Calculated properties

## carborundum [P4_2/mnm]
PBE results
energy of formation: -0.12 eV/atom
measured: SiC (cubic, beta, F-43m): formation enthalpy = -65.3 kJ/mol (298.15 K)

## Mn2KP2 [I4/mmm], double counting: fixed, kelvin: 600
PBEsol+DMFT at 600 K with a fixed double counting, paramagnetic results
paramagnet's gap by DMFT: 0.0 eV
paramagnet's largest lasting local moment along one axis by DMFT: 2.9 μB
largest instantaneous local moment along one axis by DMFT: 3.23 μB

## Bi4Pd3Nd3 [I-43d]
r2SCAN results
remark: 4f moments left out
net moment: 0.00 μB/atom

## Cu3AsSe3 [R-3]
r2SCANh results
computed band gap: 0.86 eV